BaCu2Se2 [I4/mmm] | PBE+D3(BJ) (remark: doubtful: it includes the strain energy of another functional's geometry) | heat of formation -0.84 eV/atom
ordered CsGeBr₁.₅I₁.₅ [Cm] | DFT-PBEsol | atomic volume 37.5 A^3/atom
ordered Hf₀.₅Zr₀.₅SiO₄ [P4̄m2] | DFT-PBE | calculated electronic band gap 3.40 eV
VAg₄O₄ [I4̄], +1% biaxial (100) strain at constant perpendicular cell length | DFT-PBEsol | calculated electronic band gap 0.00 eV
ordered Sn₀.₂₅Si₀.₇₅O₂ [Cmmm] | DFT-PBEsol | lattice constant a 6.058 Å | b 6.229 Å | unit-cell edge length c 5.679 Å | calculated density 5.129 g cm⁻³ | ⟨d_NN⟩ 1.814 Å
PtAl [R3̄m] | DFT-PBE | density of electronic states g(E) within roughly 0.2 eV on either side of the Fermi level 0.272 states/eV per atom | Fermi-surface average of v_F 9.654 10⁵ m/s
MoHfN₂ [Pmm2] | DFT-PBE | density of electronic states g(E) within roughly 0.2 eV on either side of the Fermi level 0.084 states/eV per atom
NiCo₃ [P2/m] | DFT (r2SCAN) (remark: doubtful: it includes the strain energy of another functional's geometry) | heat of formation -0.01 eV/atom